crystal, symmetry, case, method, remark, ²⁷Al C_Q [MHz], spin-up minus spin-down electron count in the atom's Voronoi cell [electrons]
wurtzite AlN, P63mc, "B on Al's site next to Zr on Al's site, charge -1, spin 1, about Cs symmetry, nucleus: Al with 4 N at 1.83 to 1.92 Å, 3.45 Å from the atom with the most spin, mean of 2 alike", r2SCAN on HSE06 geometries, sensitive to the k-mesh, -5.79, 0.014
α-Al2O3, -, "calcium-germanium pair (Ca_Al–Ge_Al), charge -1, spin 1/2, about C3 symmetry, nucleus: Al with 6 O at 1.82 to 1.99 Å, 2.83 Å from the atom with the most spin, mean of 3 alike", PBEsol on HSE06 geometries, this charge is never the stable one, 3.44, 0.000